Computed values

Q: What does r²SCAN give for the calcium–hafnium complex (Ca_Al–Hf_Al) in alpha-Al2O3 (minimum-energy configuration at every charge state) (remark: not checked against measurements)?
A: The minimum principal component of the elastic dipole tensor for q = 0 (positive = expansive) is 26.9 eV, the intermediate eigenvalue of the elastic dipole tensor in charge state 0 (positive for lattice expansion) is 39.8 eV and the elastic dipole tensor, max. principal value (q = 0, > 0 for expansion) is 39.8 eV.

Task: estimate the HSE result for the scandium–vacancy complex (Sc_Al–v_Al) in wurtzite AlN (minimum-energy configuration at every charge state) (remark: not checked against measurements).
Answer: lowest diagonal component of the elastic dipole tensor in its principal axes, for charge state -1 and a Fermi level at the valence band edge (positive if it swells the crystal) -0.4 eV, median eigenvalue of Pij for q = -1 and EF = Ev (positive = lattice expansion) 21.3 eV and largest eigenvalue of the defect force-dipole tensor at charge -1, with the Fermi level at the valence band edge (positive when the defect expands the lattice) 22.2 eV

Q: What does DD-r²SCAN give for the arsenic–gallium complex (As_Ge–Ga_Ge) in tetragonal GeO2 (minimum-energy configuration at every charge state) (remark: not checked against measurements)?
A: The minimum principal component of the elastic dipole tensor for q = 0 (positive = expansive) is 2.1 eV, the intermediate eigenvalue of the elastic dipole tensor in charge state 0 (positive for lattice expansion) is 2.3 eV and the elastic dipole tensor, max. principal value (q = 0, > 0 for expansion) is 2.8 eV.

Task: estimate the DD-r²SCAN result for the silicon–vacancy complex (Si_B–v_B) in cubic BAs (minimum-energy configuration at every charge state) (remark: the spin is unsure; not checked against measurements).
Answer: minimum principal component of the elastic dipole tensor for q = 0 (positive = expansive) 6.9 eV, intermediate eigenvalue of the elastic dipole tensor in charge state 0 (positive for lattice expansion) 7.8 eV and elastic dipole tensor, max. principal value (q = 0, > 0 for expansion) 16.6 eV

Q: What does r²SCAN give for the platinum–vacancy complex (Pt_Ta–v_Ta) in θ-TaN (at the energy minimum of the migration path) (remark: not checked against measurements)?
A: The P_min, lowest principal value of the elastic dipole tensor Pij (P > 0 for expansion) is -12.6 eV, the intermediate eigenvalue of the elastic dipole tensor (positive for lattice expansion) is 2.4 eV and the maximum eigenvalue of the elastic dipole tensor Pij (positive = expansive) is 2.4 eV.

Q: What does r²SCAN give for the fluorine–vacancy complex (F_O–v_O) in cubic Sc2O3 (at the energy minimum of the migration path) (remark: a rival form or path lies close; not checked against measurements)?
A: The lowest diagonal component of the elastic dipole tensor in its principal axes, for charge state +1 and a Fermi level at the valence band edge (positive if it swells the crystal) is -0.7 eV, the median eigenvalue of Pij for q = +1 and EF = Ev (positive = lattice expansion) is 1.4 eV and the largest eigenvalue of the defect force-dipole tensor at charge +1, with the Fermi level at the valence band edge (positive when the defect expands the lattice) is 2.2 eV.

Task: estimate the r²SCAN result for the iron–lithium complex (Fe_Ga–Li_Ga) in wurtzite GaN in P6_3mc (minimum-energy configuration at every charge state) (remark: not checked against measurements).
Answer: lowest diagonal component of the elastic dipole tensor in its principal axes, for charge state -1 and a Fermi level at the valence band edge (positive if it swells the crystal) -1.7 eV, median eigenvalue of Pij for q = -1 and EF = Ev (positive = lattice expansion) 1.6 eV and largest eigenvalue of the defect force-dipole tensor at charge -1, with the Fermi level at the valence band edge (positive when the defect expands the lattice) 2.6 eV

Task: estimate the r²SCAN result for the gallium–nitrogen complex (Ga_Mg–N_O) in MgO in Fm-3m (minimum-energy configuration at every charge state) (remark: the supercell may bias an open shell's anisotropy; not checked against measurements).
Answer: lowest diagonal component of the elastic dipole tensor in its principal axes, for charge state +1 and a Fermi level at the valence band edge (positive if it swells the crystal) -0.4 eV, median eigenvalue of Pij for q = +1 and EF = Ev (positive = lattice expansion) 1.4 eV and largest eigenvalue of the defect force-dipole tensor at charge +1, with the Fermi level at the valence band edge (positive when the defect expands the lattice) 6.2 eV

Q: What does HSEsol give for In on Hf's site next to interstitial Li in monoclinic HfO2 in P21/c (in its lowest form at each charge) (remark: not checked against measurements)?
A: The minimum principal component of the elastic dipole tensor for q = 0 (positive = expansive) is 2.1 eV, the intermediate eigenvalue of the elastic dipole tensor in charge state 0 (positive for lattice expansion) is 4.7 eV and the elastic dipole tensor, max. principal value (q = 0, > 0 for expansion) is 10.9 eV.

Task: estimate the DD-r²SCAN result for F on C's site next to Mg on Si's site in 4H-SiC in P63mc (in its lowest form at each charge) (remark: not checked against measurements).
Answer: lowest diagonal component of the elastic dipole tensor in its principal axes, for charge state -1 and a Fermi level at the valence band edge (positive if it swells the crystal) 0.3 eV, median eigenvalue of Pij for q = -1 and EF = Ev (positive = lattice expansion) 10.3 eV and largest eigenvalue of the defect force-dipole tensor at charge -1, with the Fermi level at the valence band edge (positive when the defect expands the lattice) 34.7 eV

Task: estimate the DD-r²SCAN result for the fluorine–tantalum complex (F_O–Ta_Hf) in HfZrO4 in Pc (atomically ordered alloy, global-minimum geometry for each charge state q) (remark: not checked against measurements).
Answer: lowest diagonal component of the elastic dipole tensor in its principal axes, for charge state -2 and a Fermi level at the valence band edge (positive if it swells the crystal) -5.9 eV, median eigenvalue of Pij for q = -2 and EF = Ev (positive = lattice expansion) 6.4 eV and largest eigenvalue of the defect force-dipole tensor at charge -2, with the Fermi level at the valence band edge (positive when the defect expands the lattice) 16.4 eV

Task: estimate the RPBE result for the gold–vacancy complex (Au_Co–v_Co) in α-Co (at the energy minimum of the migration path) (remark: a rival form or path lies close; this method missed its lab check).
Answer: P_min, lowest principal value of the elastic dipole tensor Pij (P > 0 for expansion) 2.9 eV, intermediate eigenvalue of the elastic dipole tensor (positive for lattice expansion) 5.2 eV and maximum eigenvalue of the elastic dipole tensor Pij (positive = expansive) 7.4 eV